Within band alignment (HSE06, as a correction to r2SCAN+rVV10), a (001) slab of dysprosium lutetium copper oxide DyLuCu₂O₄ [P2/m] (remark: 4f levels left out) is found to have a lower of the HSE06 electron and hole injection barriers from GaAs of 0.19 eV, a VBO for holes coming from GaAs (HSE06, most stable face) of 0.19 eV and a conduction-band discontinuity with respect to GaAs (HSE06 hybrid functional, lowest-energy surface) of 2.19 eV.
Within band alignment (HSE06, as a correction to r2SCAN+rVV10), the (0001) surface of BaSrCdMoO6 [R-3] (against: GaAs) (remark: about 0.8 eV more on a face of like energy) is found to have a lower of the HSE06 electron and hole injection barriers from GaAs of 0.36 eV.